{"formula": "CaB2C2", "sg": "I4/mcm", "xc": "RPA@r²SCAN", "formation energy [eV/atom]": -0.4}
{"formula": "Fe5CoTe6", "sg": "R-3", "xc": "PET-OMat-S (machine-learned potential)", "formation energy [eV/atom]": 0.1}
{"formula": "Zr4Ta4Se3S", "sg": "I4mm", "xc": "MACE-MPA-0 (machine-learned potential)", "remark": "doubtful: it includes the strain energy of another functional's geometry", "formation energy [eV/atom]": -0.9}
{"formula": "Cu4AgAl5", "sg": "P4/mmm", "xc": "AM05", "formation energy [eV/atom]": -0.1}